diamond (carbon), (Sn$_{\mathrm{C}}$–Vac$_{\mathrm{C}}$) defect complex, charge 0, spin 1, about D3d symmetry, nucleus: C with 3 C at 1.51 Å and 1 Sn at 2.09 Å, with the most spin, mean of 6 alike | r²SCAN on HSE06 geometries (remark: in a test radical the isotropic part was over 25% off the all-electron value) | A$_{iso}$(¹³C): 42.4 MHz | dipolar ¹³C hyperfine coupling constant T (A∥ = a$_{iso}$ + 2T): 14.4 MHz